Calculations on Ca2YO3 (P-3m1) with MACE-MPA-0 (machine-learned potential) yield a bulk modulus of 107 GPa.